[MS-B86bl] Ca4Pt3 (space group R-3m, rhombohedral): atomic volume = 24.7 Å³/atom
[DFT-r2SCAN] Mg4Sc3Ag (space group P4/mmm, tetragonal): atomic volume = 21.9 Å³/atom
[DFT-r2SCAN] PdNiGe (space group P-62m, hexagonal): atomic volume = 13.4 Å³/atom
[DFT-r2SCAN] Ba2Sr2O3 (space group Cmm2, orthorhombic): atomic volume = 29.1 Å³/atom
[PET-OMat-S (machine-learned potential)] Au2Ag12In5 (space group C2/m, monoclinic): atomic volume = 19.9 Å³/atom
[DFT-r2SCAN] Rb2TeBr4I2 (space group I4/m, tetragonal): atomic volume = 39.0 Å³/atom
[DFT-PBEsol] InMnF3 (space group Ama2, orthorhombic) (remark: not the ground state): atomic volume = 18.0 Å³/atom
[DFT-r2SCAN] Sc2Ga3AlN6 (space group Cmmm): atomic volume = 10.0 Å³/atom
[DFT-r2SCAN] Ca2Ni2GaC (space group Immm): atomic volume = 17.8 Å³/atom
[DFT-HSE06] Y2SSe2 (space group C2/m, monoclinic): atomic volume = 27.7 Å³/atom
[DFT-HSE06] Ti3Fe5RuSi2Ge (space group Cm, monoclinic): atomic volume = 11.7 Å³/atom
[PET-OMat-S (machine-learned potential)] Zr4AuGa (space group P4/mcc, tetragonal): atomic volume = 20.9 Å³/atom
[DFT-PBEsol] V4Pd5 (space group I4/mmm, tetragonal): atomic volume = 13.8 Å³/atom
[PET-OMat-S (machine-learned potential)] BaCaMg4Au6 (space group I4/mmm): atomic volume = 21.3 Å³/atom
[DFT-PBEsol] Pd6Pt2In (space group Immm, orthorhombic): atomic volume = 15.1 Å³/atom
[DFT-PBEsol] Ge9C (space group R3m, rhombohedral): atomic volume = 20.7 Å³/atom
[PET-OMat-S (machine-learned potential)] Ga3SiCP2N (space group Pm, monoclinic): atomic volume = 15.4 Å³/atom
[PET-OMAD-S (machine-learned potential)] BaZnBiSb (space group I4/mmm, tetragonal): atomic volume = 30.0 Å³/atom
[MACE-MPA-0 (machine-learned potential)] FePd3Au (space group C2/c, monoclinic): atomic volume = 15.4 Å³/atom
[DFT-PBEsol] MoCoNi (space group P3m1, trigonal): atomic volume = 12.1 Å³/atom
[PET-OMat-S (machine-learned potential)] MoCo3Ge4 (space group R3, rhombohedral): atomic volume = 13.6 Å³/atom
[DFT-PBEsol] SrInAlGe2 (space group P3m1): atomic volume = 24.4 Å³/atom
[PET-OMat-S (machine-learned potential)] Zr2TiGa2 (space group P4/mbm, tetragonal): atomic volume = 19.1 Å³/atom
[DFT-r2SCAN] TiSi3O8 (space group P3m1, trigonal): atomic volume = 18.6 Å³/atom